First-principles data

Calculations on the reaction Nb-O + HF → Nb-F + H-O of one molecule with one Nb-O bond in vitreous Nb2O5 (in the final state of the reaction at Nb in 6-fold O coordination, cleaving a typical 2 Å bond to O that linked 2 Nb at an angle of 163°) with r2SCAN+rVV10 (remark: a learned potential made the glass; other bonds change too; the attacked bond doesn't fully break) yield a distance between the attacked Nb and the leaving O of 2.26 angstrom, a Nb–F distance (attacked atom to the molecule's F) of 2.45 angstrom, a distance of the transferred hydrogen atom from the molecule's fluorine atom of 3.73 angstrom and a distance between the leaving O and the transferred H of 0.97 angstrom.